DFT results

When the band of the Si-O stretch of OH bonded to Si (mixed with the bend of OH bonded to Si; motion of the slab's own bonds; 7 modes per cell) at the reacting site after the step O-MoOCl3* + NH3 → O-MoOCl2(NH2)* + HCl (earlier: MoOCl4 binds at O-H and loses Cl as HCl) on alpha-cristobalite SiO₂ (101) surface carrying 4.9 × 10¹⁴ single silanols/cm² (simulation cell of 1.6 nm²) is calculated with r2SCAN+rVV10 (remark: not checked against measurements; the product may have lower forms), the infrared intensity (per cell, field normal to the surface) is 300 km/mol.